Computed values

SCAN gives Ga2O5Zn2 (R3m) (remark: doubtful: it includes the strain energy of another functional's geometry) a formation energy of -1.86 eV/atom.

BEEF-vdW predicts that Hf2OSn2 (P4/mmm) has a formation energy of -0.67 eV/atom.

DFT (LDA) predicts that Cu2GeSiZn4 (P-6m2) (remark: doubtful: it includes the strain energy of another functional's geometry) has a formation energy of 0.11 eV/atom.

MS-PBEl gives AsBiLu2 (R-3m) a formation energy of -1.09 eV/atom.